Calculations on the (110) surface of Cu6InO8 (Fm-3m, #225) with r2SCAN yield a surface energy γ of 0.95 J/m2. Calculations on Co7Ga (Fm-3m, #225) with r2SCAN yield a theoretical band gap of 0.00 eV. With r2SCAN+rVV10, we obtain for the (10-2) surface of tetraarsenic tetrasulfide (C2/c, #15) a surface energy γ of 0.19 J/m2. With r2SCAN, we obtain for nickel a shear modulus μ of 110 GPa and an elastic modulus of 283 GPa. Experiment gives it a shear modulus of 78.5 GPa (293 K) and a Young's modulus of 214 GPa (293 K). Calculations on BaSc2In2O (P4/mmm, #123) with r2SCAN yield a cell volume per atom of 23.9 Å³ per atom. With r2SCAN+rVV10, we obtain for Be2GeSiAs4 (Pc, #7) an E_coh per atom of 3.88 eV/atom. With r2SCAN, we obtain for La2ThTe3 (Immm, #71) a ρ_calc of 7.44 g cm⁻³, an E_compound − E_competing phases of 37 meV per atom, an E_coh per atom of 5.04 eV/atom and a Fermi-level density of states of 0.76 per eV per atom. Calculations on MgV2F12 (P21, #4) with r2SCAN+U+rVV10 yield a barrier height for layer gliding of 1.00 meV/Å^2 and an interlayer sliding barrier (at the harder gap if there are two) of 1.00 meV/Å^2. Calculations on RbMg2AsI2 (P-4m2, #115) with r2SCAN+rVV10 yield a compression modulus of 25 GPa. Calculations on a neutral vacant oxygen site in Sc5O6 (C2/m, #12) with r2SCAN yield a net magnetic moment of the vacancy supercell relative to the pristine supercell of 0.00 Bohr magnetons. Calculations on Na2Sr7O8 (R-3m, #166) with r2SCAN+rVV10 yield a theoretical band gap of 3.89 eV. Calculations on the (012) surface of Cd15PdTe15 (Pc) with r2SCAN yield a surface energy γ of 0.29 J/m2. With r2SCAN, we obtain for NbMoO4 (P21, #4) a cell volume per atom of 11.4 Å³ per atom. With HSE06, we obtain for Cs2BeAlTiO4(AsO4) (Pc, #7) a theoretical minimum vertical gap between the valence and conduction bands of 5.85 eV, a theoretical fundamental gap including spin–orbit effects of 5.84 eV, a ρ_calc of 3.87 g cm⁻³ and an E_compound − E_competing phases of 25 meV per atom. With DD-r2SCANH with spin-orbit coupling, we obtain for BaAg2TiS4 (I222) a theoretical band gap of 1.42 eV. Calculations on TaNbInC (P63/mmc, #194) with r2SCAN yield a ρ_calc of 10.30 g cm⁻³, an E_compound − E_competing phases of 7 meV per atom, an E_coh per atom of 6.59 eV/atom and a Fermi-level density of states of 0.38 per eV per atom.